BeTe in F-43m / DFT (r2SCAN) / lattice parameter a 5.663 Å / density 4.997 g/cm3 / mean distance to the closest neighbouring atom 2.452 Å / mean bond length at the Te site for 4-fold coordination 2.452 Å; vs measured: a = 5.61 Å (sphalerite), density 5.09 g/cm³ (zincblende, calculated density)
Ba2Mg2SeS3 in Pmm2, +1% uniaxial strain along [001] / DD-r2SCANH / theoretical band gap 3.75 eV
Cl5Fr2NbSe in I4mm, No. 107, -1.5% [001] uniaxial strain / DFT (r2SCAN) / static relative permittivity 6.4
CrMn2Ta2V in C2/m, No. 12 / PET-OMat-S (machine-learned potential) / G_H 73.65 GPa / polycrystalline Young's modulus (Hill) 198.1 GPa / polycrystalline Poisson's ratio ν (Hill average) 0.345 / longitudinal acoustic velocity (polycrystalline average) 5.199 km s⁻¹ / transverse sound velocity v_t of the polycrystalline aggregate 2.530 km s⁻¹ / Debye temperature from elastic constants 352.6 K
Cl6Na2PbSr in R3, No. 146 / mBJ (remark: doubtful) / hole effective mass (harmonic mean over directions) 6.293 m0
lithium zinc bromide in I-4, No. 82 / r2SCANh / theoretical band gap 5.24 eV
Bi3Ga3InP in Pmm2, No. 25 / PET-OMat-S (machine-learned potential) (remark: without LO-TO splitting) / highest phonon wavenumber at q = 0 (without LO–TO splitting) 259 cm⁻¹
Pb6SnSe7 in R-3m / HISS / theoretical band gap 0.70 eV
Se8Te3W in R-3m, No. 166, under 1 GPa pressure / hybrid DFT (HSE06) (remark: doubtful) / electronic density of states near the Fermi level (within about 0.4 eV) 0.298 states/eV per atom
wolframite-type nickel molybdate in P2/c, No. 13, -2.4% [100] uniaxial strain / r2SCAN+rVV10 (remark: not the ground state) / magnetic moment per atom 0.33 μB/atom
ordered Mo0.5W0.5O3 in Cmm2, No. 35 / DFT-PBEsol (remark: doubtful) / hole effective mass (harmonic mean over directions) 1.800 m0
rutile vanadium dioxide in P4_2/mnm, No. 136, ε_biax = +1.5% in the (110) plane / DFT (r2SCAN) / min. optical phonon freq. at Γ (imag. as negative) -322.1 cm⁻¹
ordered CdSn0.5Si0.5P2 in I-42m, No. 121, in the unit cell of Cd2SnSiAs4 / MACE-MPA-0 (machine-learned potential) / min. optical phonon freq. at Γ (imag. as negative) 55.37 cm⁻¹
MgSe4Tl2 in R-3m, No. 166, in the unit cell of MgIn2Se4 / HSE06+D3(BJ) / theoretical minimum direct band gap 0.737 eV
Ba2F2OSe2Ta2 in I4/mmm, No. 139 / hybrid DFT (HSE06) / incompressibility 84 GPa
LiMgNaS2 in P3m1, No. 156 / SCAN / theoretical minimum direct band gap 3.577 eV
MgTe3Zn2 in Cmc2_1, No. 36 / DSH / theoretical band gap 3.00 eV
ZnGeO3 in R-3, on the lattice of ZnHfO3 / GW (G0W0 from r2SCAN) / theoretical minimum direct band gap 2.630 eV
CdMgSe3Zn in P1, No. 1 / DFT (r2SCAN) / hole effective mass (harmonic mean over directions) 0.368 m0 / G_H 19.86 GPa / polycrystalline Young's modulus (Hill) 53.15 GPa / polycrystalline Poisson's ratio ν (Hill average) 0.338 / longitudinal acoustic velocity (polycrystalline average) 4.155 km s⁻¹
CuLiSc2Se4 in I-42m, No. 121 / hybrid DFT (HSE06) / theoretical band gap 2.63 eV
Ga2In2LuN5 in Imm2, No. 44 / DFT-PBEsol (remark: doubtful) / static relative permittivity 12.7
CrCuTe4 in P2/m, No. 10 / MACE-MPA-0 (machine-learned potential) (remark: without LO-TO splitting) / highest phonon wavenumber at q = 0 (without LO–TO splitting) 207 cm⁻¹
CuHfSn in P6_3mc, No. 186, +1% [1-100] uniaxial strain / DFT (LDA) / theoretical band gap 0.00 eV
AgSeTl in P4/nmm, No. 129 / SG4 (remark: doubtful: the gap is so narrow that the bands may be crossed or inverted) / theoretical minimum direct band gap 0.593 eV
Hg3SeTe2 in I-4m2, No. 119 / DFT (r2SCAN) / min. optical phonon freq. at Γ (imag. as negative) 15.17 cm⁻¹
BiS4Sb3Te2 in Cm, No. 8 / r2SCAN+D3(BJ) / theoretical band gap 0.79 eV
CdVPd2 in P4/mmm / HISS / volume per atom 15.2 Å³ per atom
NiAs-type CuSn in P6_3/mmc, No. 194, ε_biax = +2.4% in the (10-10) plane / hybrid DFT (HSE06) (remark: without LO-TO splitting) / highest phonon wavenumber at q = 0 (without LO–TO splitting) 199 cm⁻¹
AuF6Y in R-3, No. 148 / hybrid DFT (HSE06) / formation energy from the elements -2.37 eV/atom
ordered Si0.1Ge0.9 in I-4m2, No. 119 / r2SCAN0 / theoretical band gap 1.67 eV
ordered ReS0.5Se1.5 in P-3m1, No. 164 / r2SCAN+rVV10 (remark: without LO-TO splitting) / highest phonon wavenumber at q = 0 (without LO–TO splitting) 344 cm⁻¹
RbScSe2 in R-3m, No. 166 / MS2 (remark: doubtful: it includes the strain energy of another functional's geometry) / formation energy from the elements -1.73 eV/atom